La3InTe6(110) (Cmc2_1), Te termination above La, Te, Te, La, Te, In and LaTe by r2SCAN+rVV10 => surface formation energy 0.51 J/m²
FePtSbO6 (P-31c), (10-10) surface, ending in PtO2 (out of PtSbO4) over SbO2 (out of PtSbO4) and Fe2O4 by r2SCAN+U => surface formation energy 1.85 J/m²
Ba3GaO(001) (Pnma), 2 Ba termination above Ba by r2SCAN+rVV10 => surface formation energy 0.59 J/m²
TiO2(B) (C2/m), (010) surface, TiO2 termination above TiO2 by DFT-r2SCAN => surface formation energy 0.91 J/m²; vs experimental value: TiO2 (rutile, P42/mnm): mean surface energy 2.2 J/m² (surface enthalpy)
MnV2O6(100) (C2/c), O termination above O, V and O by r2SCAN+U => surface formation energy 0.57 J/m²
BaPd2Sb2(001) (I4/mmm), half a plane of Ba termination above Sb by r2SCAN+rVV10 => surface formation energy 0.89 J/m²
K3GaTe3(010) (P2_1/c), KTe termination above KTe and K by r2SCAN+rVV10 => surface formation energy 0.26 J/m²
Ca3Ag2In4 (C2/m), (010) surface, ending in Ca3Ag2In4 over Ca3Ag2In4 by DFT-r2SCAN => surface formation energy 0.88 J/m²
UPd2Ga(110) (Pnma), PdGa termination above U by DFT-r2SCAN => surface formation energy 1.27 J/m²
Ba3Cr2S6(11-20) (R-3c), 2 Ba termination above 2 S by DFT-r2SCAN => surface formation energy 0.60 J/m²
VO(PO4) (P4/n), (001) surface, ending in O over 4 O by r2SCAN+rVV10 => surface formation energy 0.21 J/m²
TlH2PO4 (P21/c), (100) surface, ending in half a plane of H over O by DFT-r2SCAN => surface formation energy 0.25 J/m²